Simulation summary

Calculations on HgNO$_3$ [P2$_1$, No. 4] with r²SCAN yield a K$_0$ of 18 GPa.
With r²SCAN, we obtain for Cu$_2$Na$_2$Se$_4$Th [C2/m, No. 12] a magnetization M of 0.00 μ_B/atom.
With r²SCAN+rVV10, we obtain for AsHfS [Immm, No. 71] a K$_0$ of 117 GPa.
With r²SCAN+rVV10, we obtain for NiGeSb [P21/c] a K$_0$ of 111 GPa.